Simulation summary

Within r2SCAN meta-GGA, La5RuSn2 (Pbam) (remark: metallic, and in good metals electrons carry most of the heat) is found to have a bulk/shear modulus ratio of 2.10, a longitudinal wave velocity of 3.46 km/s, a shear wave velocity of 1.87 km/s, a mean sound velocity vm of 2.09 km/s, a T_Debye of 196 K and a minimum lattice thermal conductivity of 0.40 W m-1 K-1.
Within r2SCAN meta-GGA, Co3FeS4 (P-43m) is found to have an imaginary part of the interband dielectric function at 3 eV of 6.1 and an imaginary part of the interband dielectric function at 5 eV of 2.6.
Rb2ZnSn (Cmcm) was studied in r²SCAN with spin–orbit coupling, where its valence-band spin splitting equals 0.00 meV, its valence-band spin-splitting coefficient α equals 0.00 eV Å, its magnitude of the conduction-band spin splitting equals 0.00 meV and its conduction band spin splitting parameter αc equals 0.00 eV Å.
Within r2SCAN meta-GGA, SrLa5F17 (strontium lanthanum fluoride) (#8) is found to have a ∂Eg/∂p of 30.3 meV/GPa, a computed hydrostatic deformation potential of the gap (dE_g/dlnV) of -2.81 eV, a computed hydrostatic deformation potential of the lowest direct gap (dE/d ln V) of -2.49 eV and a bulk modulus B of 92.8 GPa.
Ca3LaMn2Ir2O12 (#1) was studied in r²SCAN+U, where its volume scaling exponent of the magnetic moment equals 1.79 and its bulk modulus B equals 130 GPa.
Cs2PtCl4F2 (I4/mmm) was studied in r²SCAN+rVV10, where its hull distance equals 36 meV per atom, its cohesive energy (E_coh) equals 3.47 eV per atom, its ρ equals 4.45 g cm⁻³ and its heat of formation with spin-orbit effects included equals -1.849 eV per atom.
Cu2ZnO4 (copper zinc oxide) (#57) was studied in r2SCAN meta-GGA, where its average net Bader charge per Cu atom equals 1.31 e, its average net Bader charge per Zn atom equals 1.41 e and its average net Bader charge per O atom equals -1.01 e.
Within r2SCAN meta-GGA, MgAg4Zn8 (Pmm2) is found to have an absorption cross section per unit volume of a small sphere in water from 400 to 700 nm of 14 μm²/μm³ and an absorption cross section per unit volume of a small sphere in water from 700 to 1350 nm of 2.1 μm²/μm³.
Co2Pt3Cu (P4/mmm) was studied in r2SCAN meta-GGA, where its DOS(EF) (with SOC) equals 0.68 per eV per atom and its cohesive energy per atom with spin-orbit coupling (SOC) equals 4.91 eV per atom.
intermetallic Hf2VMn3 (#166) was studied in r2SCAN meta-GGA, where its unsigned quadrupole coupling constant (QCC) of V equals 1.19 MHz, its highest nuclear quadrupole resonance frequency of vanadium equals 0.255 MHz, its principal component of the electric field gradient at the manganese site equals -3.17 ×10²¹ V/m², its asymmetry parameter η of the Mn EFG tensor equals 0.66, its unsigned quadrupole coupling constant (QCC) of Mn equals 25.3 MHz and its highest nuclear quadrupole resonance frequency of manganese equals 7.08 MHz.
K2La2IrO7 (potassium lanthanum iridium oxide) (#167) was studied in r2SCAN meta-GGA, where its volume equals 15.2 Å³/atom.
ThGe2 (thorium germanide) (#63) was studied in r2SCAN meta-GGA, where its average net Bader charge per Th atom equals 1.67 e and its average net Bader charge per Ge atom equals -0.84 e.
Within r²SCAN+rVV10 shifted to the HSE06 gap, RbInSb (rubidium indium antimonide) (#12) is found to have a static index of refraction (electronic only) of 3.40, an ε∞ of 11.6, an optical constant n at 589 nm of 3.72, a birefringence Δn at long wavelengths of 0.649, a Δn(589 nm) of 1.015 and a direct absorption edge (α = 1 μm⁻¹) of 0.73 eV.
C32H32N2O2 (#2) was studied in r²SCAN+rVV10, where its bulk/shear modulus ratio equals 2.66, its longitudinal wave velocity equals 4.10 km/s, its shear wave velocity equals 2.05 km/s, its mean sound velocity vm equals 2.30 km/s, its T_Debye equals 329 K and its minimum lattice thermal conductivity equals 1.1 W m-1 K-1.
Cs2CrCl2F4 (#139) was studied in r²SCAN+U+rVV10, where its me*[001] equals 40 m_e.
Within r2SCAN meta-GGA, La10Sn4O3 (lanthanum tin oxide) (#139) is found to have an imaginary part of the interband dielectric function at 0.5 eV of 64, an imaginary part of the interband dielectric function at 0.75 eV of 24, an imaginary part of the interband dielectric function at 1 eV of 15, an imaginary part of the interband dielectric function at 1.25 eV of 12, an imaginary part of the interband dielectric function at 1.5 eV of 17 and an imaginary part of the interband dielectric function at 2 eV of 14.
Within r²SCAN with spin–orbit coupling, Cr3Rh4Ir (I4/mmm) is found to have a magnetic anisotropy energy density of -3.61 MJ/m³ and a magnetocrystalline energy of -0.82 meV per magnetic atom.
Within r2SCAN meta-GGA, Zr4AuC2 (zirconium gold carbide) (#63) is found to have an imaginary part of the interband dielectric function at 3 eV of 11 and an imaginary part of the interband dielectric function at 5 eV of 8.9.
Within r2SCAN meta-GGA, A15 Ta3Au (#223) is found to have a λ_dip (reflectance) of 410 nm and a reflectivity at the dip of 55 %.
SrSc4Cu5 (P4/mmm) was studied in r2SCAN meta-GGA, where its unscreened free-carrier plasma energy ħω_p equals 4.33 eV, its minimum Drude plasma frequency over polarization directions equals 2.71 eV, its energy of the lowest plasmon mode equals 12.27 eV, its plasmonic FOM (−Re ε/Im ε) at 633 nm equals 0.33, its total solar absorptance of an opaque surface equals 40 % and its visible light transmission (VLT) through a 10 nm film equals 50 %.
K4NaHg3F12 (potassium sodium mercury fluoride) (#229) was studied in r2SCAN meta-GGA, where its net spin moment equals 0.05 μ_B/atom.
C10H8BrS8 (#15) was studied in r²SCAN+rVV10, where its absorption cross section per unit volume of a small sphere in water from 400 to 700 nm equals 3.4 μm²/μm³ and its absorption cross section per unit volume of a small sphere in water from 700 to 1350 nm equals 5.0 μm²/μm³.
Within r2SCAN meta-GGA, Mg4Cu2Zn3 (C2/m) is found to have an imaginary part of the interband dielectric function at 3 eV of 9.3 and an imaginary part of the interband dielectric function at 5 eV of 2.4.
intermetallic Y5Ag4Zn (#123) was studied in r2SCAN meta-GGA, where its bulk modulus equals 71 GPa.